orthorhombic YbNiGe2 (ytterbium nickel germanide) (Immm, orthorhombic); r2SCAN; minimum nickel–germanium bond distance d_min 2.35 angstrom; minimum ytterbium–germanium bond distance d_min 2.89 angstrom; minimum ytterbium–nickel bond distance d_min 3.11 angstrom
Pb2P3O10 (Cm); r2SCAN; minimum phosphorus–oxygen bond distance d_min 1.49 angstrom; minimum lead–oxygen bond distance d_min 2.36 angstrom
monoclinic Ba2Cu2USe6 (barium copper uranium selenide) (C2/m, monoclinic); r2SCAN+rVV10; minimum copper–selenium bond distance d_min 2.29 angstrom; minimum uranium–selenium bond distance d_min 2.65 angstrom; minimum barium–selenium bond distance d_min 3.25 angstrom
tetragonal GdAu2Si2 (gadolinium gold silicide) (I4/mmm, tetragonal); r2SCAN; nearest-neighbour spacing d(Si–Si) 2.30 angstrom; minimum gold–silicon bond distance d_min 2.55 angstrom; minimum gadolinium–silicon bond distance d_min 3.23 angstrom
La4Ir3 (I-43d); r2SCAN; minimum lanthanum–iridium bond distance d_min 2.87 angstrom
C30H30N6O4 (P-1); r2SCAN+rVV10; minimum hydrogen–oxygen bond distance d_min 0.97 angstrom; minimum hydrogen–nitrogen bond distance d_min 1.02 angstrom; minimum carbon–hydrogen bond distance d_min 1.08 angstrom; minimum carbon–nitrogen bond distance d_min 1.16 angstrom; nearest-neighbour spacing d(C–C) 1.36 angstrom; minimum carbon–oxygen bond distance d_min 1.43 angstrom
Cu2Si (P-62m); r2SCAN; minimum copper–silicon bond distance d_min 2.43 angstrom
monoclinic Ca-Ir-Zn compound Ca6IrZn2 (P21/c, monoclinic); r2SCAN; minimum calcium–iridium bond distance d_min 2.74 angstrom; minimum calcium–zinc bond distance d_min 3.13 angstrom
tetragonal Ca2Pd7GaP3 (calcium palladium gallium phosphide) (I-4m2, tetragonal); r2SCAN; minimum palladium–phosphorus bond distance d_min 2.31 angstrom; minimum palladium–gallium bond distance d_min 2.73 angstrom; nearest-neighbour spacing d(Pd–Pd) 2.73 angstrom; minimum calcium–phosphorus bond distance d_min 3.04 angstrom
orthorhombic LaScO2Te (Cmcm, orthorhombic); r2SCAN; minimum scandium–oxygen bond distance d_min 2.07 angstrom; minimum lanthanum–oxygen bond distance d_min 2.43 angstrom; minimum lanthanum–tellurium bond distance d_min 3.33 angstrom
orthorhombic Ba-Ag-In compound Ba2Ag4In5 (Fmmm, orthorhombic); r2SCAN; minimum silver–indium bond distance d_min 2.80 angstrom; minimum barium–silver bond distance d_min 3.49 angstrom
monoclinic Sr-Au-Sn compound Sr2Au5Sn2 (C2/m, monoclinic); r2SCAN; minimum gold–tin bond distance d_min 2.73 angstrom; nearest-neighbour spacing d(Au–Au) 2.74 angstrom; minimum strontium–gold bond distance d_min 3.22 angstrom
orthorhombic Fe-Cu-Au compound FeCu5Au6 (Immm, orthorhombic); r2SCAN; minimum copper–gold bond distance d_min 2.66 angstrom; minimum iron–gold bond distance d_min 2.68 angstrom
orthorhombic Zn(VO)2(PO4)2 (Fdd2, orthorhombic); r2SCAN+U; minimum phosphorus–oxygen bond distance d_min 1.52 angstrom; minimum vanadium–oxygen bond distance d_min 1.64 angstrom; minimum zinc–oxygen bond distance d_min 2.19 angstrom
WNi12In3 (P4/mmm); r2SCAN; nearest-neighbour spacing d(Ni–Ni) 2.50 angstrom; minimum tungsten–nickel bond distance d_min 2.50 angstrom; minimum nickel–indium bond distance d_min 2.59 angstrom
monoclinic Li2Cr(CO3)(PO4) (P21, monoclinic); r2SCAN+U; minimum carbon–oxygen bond distance d_min 1.25 angstrom; minimum phosphorus–oxygen bond distance d_min 1.52 angstrom; minimum lithium–oxygen bond distance d_min 1.92 angstrom; minimum chromium–oxygen bond distance d_min 1.95 angstrom
monoclinic C10H17IO5 (P21, monoclinic); r2SCAN+rVV10; minimum hydrogen–oxygen bond distance d_min 0.98 angstrom; minimum carbon–hydrogen bond distance d_min 1.09 angstrom; minimum carbon–oxygen bond distance d_min 1.41 angstrom; minimum carbon–iodine bond distance d_min 2.15 angstrom
tetragonal CsTbTe4 (cesium terbium telluride) (P4/nbm, tetragonal); r2SCAN+rVV10; nearest-neighbour spacing d(Te–Te) 2.80 angstrom; minimum terbium–tellurium bond distance d_min 3.20 angstrom; minimum cesium–tellurium bond distance d_min 3.90 angstrom
tetragonal Zr-Rh-Al compound Zr4RhAl (I422, tetragonal); r2SCAN; minimum rhodium–aluminum bond distance d_min 2.66 angstrom; minimum zirconium–rhodium bond distance d_min 2.87 angstrom
monoclinic NaCrVO5 (sodium chromium vanadium oxide) (C2/c, monoclinic); r2SCAN+U; minimum vanadium–oxygen bond distance d_min 1.71 angstrom; minimum chromium–oxygen bond distance d_min 1.80 angstrom; minimum sodium–oxygen bond distance d_min 2.38 angstrom
Zr4SbAsP2 (P-6m2); r2SCAN; minimum zirconium–phosphorus bond distance d_min 2.59 angstrom; minimum zirconium–arsenic bond distance d_min 2.80 angstrom; minimum zirconium–antimony bond distance d_min 2.95 angstrom
monoclinic Cs2Rb2RuO4 (cesium rubidium ruthenium oxide) (C2/m, monoclinic); r2SCAN; minimum ruthenium–oxygen bond distance d_min 1.90 angstrom; minimum rubidium–oxygen bond distance d_min 2.74 angstrom; minimum cesium–oxygen bond distance d_min 2.99 angstrom
ScZr2Ga6 (P6/mmm); r2SCAN; nearest-neighbour spacing d(Ga–Ga) 2.36 angstrom; minimum scandium–gallium bond distance d_min 3.00 angstrom; minimum zirconium–gallium bond distance d_min 3.00 angstrom
tetragonal Sr-Pd-In-Bi compound Sr2Pd4In3Bi (P-4m2, tetragonal); r2SCAN; minimum palladium–indium bond distance d_min 2.65 angstrom; minimum palladium–bismuth bond distance d_min 2.77 angstrom; minimum strontium–palladium bond distance d_min 3.46 angstrom